At the r2SCAN+U level, Co$_{3}$AsO$_{8}$ (#12) shows a heat of formation of -1.0 eV/atom. According to LDA, SrNiRhGa$_{2}$ (#129) has a heat of formation of -0.6 eV/atom. At the r²SCAN level, molybdenum sulfide selenide (#187) shows a heat of formation of -0.8 eV/atom. At the r2SCAN+rVV10 level, CuNi$_{2}$ScTe$_{8}$ (#164) shows a heat of formation of -0.4 eV/atom. According to HSE, ordered Ga$_{0.75}$Al$_{1.25}$O$_{3}$ (#74) has a heat of formation of -2.7 eV/atom. According to r2SCAN+U+rVV10, Na3Cu(NO3)4 (R-3) has a heat of formation of -0.9 eV/atom. According to r2SCAN+rVV10, BiMgTaO$_{6}$ (#102) has a heat of formation of -2.3 eV/atom. According to r²SCAN, Hf$_{3}$NiPt$_{2}$ (#63) has a heat of formation of -1.0 eV/atom. According to r²SCAN, Sr$_{4}$AgO$_{6}$ (#2) has a heat of formation of -2.2 eV/atom. At the HSE level, bismuth tantalate (#2) shows a heat of formation of -2.2 eV/atom. At the r²SCAN level, Zn$_{2}$Pt$_{3}$O$_{8}$ (#212) shows a heat of formation of -0.9 eV/atom. At the r²SCAN level, Mn$_{4}$Fe$_{3}$CuAs$_{4}$ (#129) shows a heat of formation of -0.3 eV/atom. According to r²SCAN, Ir$_{2}$BeSi (#225) has a heat of formation of -0.7 eV/atom. At the r2SCANh level, Ag$_{15}$Pd$_{2}$Ir$_{15}$S$_{32}$ (#3) shows a heat of formation of -0.4 eV/atom. According to r2SCAN+rVV10, Sr$_{2}$BiInO$_{6}$ (#14) has a heat of formation of -2.2 eV/atom. According to r²SCAN, O₇PbSm₂Zr (P2/c) has a heat of formation of -3.0 eV/atom.